DFT results

HSE06//r2SCAN+rVV10 gives the reaction H(surface) + HCl(g) → Cl(surface) + H2(g) on diamond(111), with one H on each top C atom, after replacing 9.1 H per nm² by Cl (simulation cell with a 0.88 nm² cross-section parallel to the surface) (remark: r2SCAN+rVV10 missed its lab check on metals) an average ΔE of reaction over the coverage range from zero to the present coverage of 1.59 eV and an average reaction energy from 4.6 per nm² to this coverage of 2.24 eV.
rev-vdW-DF2//r2SCAN+rVV10 predicts that the reaction H2O(g) → O(surface) + H2(g) on O/Cl-Ge(111) (one Cl atop every surface Ge, 0.8 O per nm²) (simulation cell with a 1.25 nm² cross-section parallel to the surface) (remark: r2SCAN+rVV10 missed its lab check on metals; a rebuilt layer, which a real surface needn't reach) has an average ΔE of reaction over the coverage range from zero to the present coverage of 1.03 eV.
rev-vdW-DF2//r2SCAN+rVV10 predicts that the reaction Cl(g) → Cl(surface) on Ru(10-10) + 6.5 Cl/nm² (adsorbed on the bare surface) (simulation cell with a 0.92 nm² cross-section parallel to the surface) (remark: r2SCAN+rVV10 missed its lab check; r2SCAN+rVV10's magnetism here may be an artefact) has an average ΔE of reaction over the coverage range from zero to the present coverage of -3.87 eV.
RPBE//r2SCAN+rVV10 gives the reaction HF(g) → HF(surface, split or whole) on GaN(10-10):NH₂,H (one NH₂ per top Ga, one H per top N) + 1.0 HF nm⁻² (simulation cell with a 0.99 nm² cross-section parallel to the surface) (remark: not checked against measurements) an average ΔE of reaction over the coverage range from zero to the present coverage of -1.06 eV.
RPA@PBEsol//r2SCAN+rVV10 predicts that the reaction O(surface) + 2 HCl(g) → 2 Cl(surface) + H2O(g) on low-quartz SiO₂(0001), initially bare with surface Si-O-Si linkages, after 2.8 O per square nanometer are each substituted with 2 Cl (simulation cell with a 1.44 nm² cross-section parallel to the surface) (remark: not checked against measurements; a rebuilt layer, which a real surface needn't reach) has an average ΔE of reaction over the coverage range from zero to the present coverage of -0.20 eV.
HSE06//r2SCAN+rVV10 gives the reaction O(surface) + F2(g) → 2 F(surface) + 1/2 O2(g) on rearranged form of fluorinated α-Al2O3(1-102), with terminal F and bridging F, after replacing 2.5 O per nm² by 2 F each (1.22 nm² cell) (remark: not checked against measurements; a rebuilt layer, which a real surface needn't reach) an average ΔE of reaction over the coverage range from zero to the present coverage of -4.76 eV.
rev-vdW-DF2//r2SCAN+rVV10 gives the reaction HF(g) → F(surface) + 1/2 H2(g) on Ir(100) + 0.9 F/nm² (adsorbed on the bare surface) (simulation cell with a 1.18 nm² cross-section parallel to the surface) (remark: r2SCAN+rVV10 missed its lab check) an average ΔE of reaction over the coverage range from zero to the present coverage of 0.02 eV.
r2SCAN+rVV10 predicts that the reaction NH3(g) → N(surface) + 3/2 H2(g) on Al(100) + 9.4 N/nm² (adsorbed on the bare surface) (simulation cell with a 1.27 nm² cross-section parallel to the surface) (remark: this method missed its lab check; a rebuilt layer, which a real surface needn't reach) has an average ΔE of reaction over the coverage range from zero to the present coverage of -1.10 eV.